Computed values

C13H14N4O3S in P-1; r2SCAN+rVV10; dNN(H–N) 1.02 Å; dNN(C–H) 1.08 Å; dNN(C–O) 1.24 Å; dNN(C–N) 1.32 Å; distance between nearest carbon atoms 1.38 Å; dNN(O–S) 1.45 Å
Bi3S4 in R-3m; r2SCAN+rVV10; dNN(Bi–S) 2.73 Å
hexagonal Nb3ZnC2 in P63/mmc; r2SCAN meta-GGA; dNN(Nb–C) 2.15 Å; dNN(Nb–Zn) 2.85 Å
hexagonal Zr3GeC2 in P63/mmc; r2SCAN meta-GGA; dNN(Zr–C) 2.28 Å; dNN(Zr–Ge) 2.89 Å
orthorhombic AcAmZr2O7 in Imma; r2SCAN meta-GGA; dNN(Zr–O) 2.10 Å; dNN(Am–O) 2.26 Å; dNN(Ac–O) 2.44 Å
monoclinic Na3CeSn2Se6 in C2/m; r2SCAN+rVV10; dNN(Ce–Se) 2.87 Å; dNN(Sn–Se) 2.90 Å; dNN(Na–Se) 2.99 Å
orthorhombic Sr2ScGaO5; r2SCAN meta-GGA; dNN(Ga–O) 1.82 Å; dNN(Sc–O) 2.06 Å; dNN(Sr–O) 2.50 Å
orthorhombic Ca4FeSn8 in Pmm2; r2SCAN meta-GGA; dNN(Fe–Sn) 2.51 Å; distance between nearest tin atoms 2.96 Å; dNN(Ca–Sn) 3.25 Å
orthorhombic Sc3Al4 in Immm; r2SCAN meta-GGA; distance between nearest aluminum atoms 2.56 Å; dNN(Sc–Al) 2.94 Å
Fr2TlInF6 in Fm-3m; r2SCAN meta-GGA; dNN(In–F) 2.08 Å; dNN(Tl–F) 2.68 Å; dNN(Fr–F) 3.38 Å
rhombohedral Ag2TeCl6 in R-3; r2SCAN+rVV10; dNN(Te–Cl) 2.56 Å; dNN(Ag–Cl) 2.65 Å
CsEr2Cu3S5 in Cmcm; r2SCAN meta-GGA; dNN(Cu–S) 2.23 Å; dNN(Er–S) 2.68 Å; dNN(Cs–S) 3.38 Å
Ac2CuO4 in I4/mmm; r2SCAN+U; dNN(Cu–O) 1.93 Å; dNN(Ac–O) 2.49 Å
tetragonal BaYF5 in P4/mmm; r2SCAN meta-GGA; dNN(Y–F) 2.29 Å; dNN(Ba–F) 2.73 Å
triclinic K3TiF6 in P-1; r2SCAN+U; dNN(Ti–F) 1.94 Å; dNN(K–F) 2.53 Å
monoclinic Tl3Sc2CrSe6 in C2/m; r2SCAN+rVV10; dNN(Cr–Se) 2.58 Å; dNN(Sc–Se) 2.70 Å; dNN(Tl–Se) 3.23 Å
tetragonal Rh2GaB2 in I4/mmm; r2SCAN meta-GGA; distance between nearest boron atoms 2.13 Å; dNN(Rh–B) 2.15 Å; dNN(Rh–Ga) 2.61 Å
Y3Mg3PtCuAl in P-6; r2SCAN meta-GGA; dNN(Mg–Cu) 2.70 Å; dNN(Y–Pt) 2.92 Å; dNN(Mg–Al) 2.95 Å
tetragonal YMg9Cu2 in I41/amd; r2SCAN meta-GGA; dNN(Mg–Cu) 2.78 Å; distance between nearest magnesium atoms 2.84 Å; dNN(Y–Mg) 3.54 Å
YPt4Sn12 in Im-3; r2SCAN meta-GGA; dNN(Pt–Sn) 2.66 Å; dNN(Y–Sn) 3.56 Å
Sr3PtP2 in Pnma; r2SCAN+rVV10; dNN(Pt–P) 2.51 Å; dNN(Sr–Pt) 2.98 Å; dNN(Sr–P) 3.06 Å
monoclinic PtTiF6 in C2/m; r2SCAN+rVV10; dNN(Ti–F) 1.79 Å; dNN(Pt–F) 1.98 Å
monoclinic La6Ge2PS3 in C2/m; r2SCAN+rVV10; dNN(La–Ge) 2.99 Å; dNN(La–P) 3.00 Å; dNN(La–S) 3.02 Å
orthorhombic LiY2Ti2O5S2 in Immm; r2SCAN meta-GGA; dNN(Ti–O) 1.89 Å; dNN(Li–O) 1.96 Å; dNN(Y–O) 2.40 Å; dNN(Ti–S) 2.65 Å